DFT results

- CH2CO* → CH2* + CO* on Mo(111): r2SCAN+rVV10//rev-vdW-DF2 (remark: not checked against measurements) energy change of the surface reaction, each species adsorbed on its own 0.03 eV
- amorphous InZnO_x (In/Zn = 1/5), O atom (bonded to 4 Zn; 2.79 Å from the defect) at an O vacancy (charge 0; the missing O was bonded to 1 In and 3 Zn; nearest metals Zn at 1.6 Å, Zn at 1.7 Å, In at 2.2 Å, Zn at 2.6 Å and Zn at 3.1 Å): DFT (r2SCAN) (remark: such values missed their lab check; a learned potential made the glass) ¹⁷O quadrupole coupling C_Q (eQV_zz/h) 1.53 MHz, electric field gradient asymmetry parameter 0.19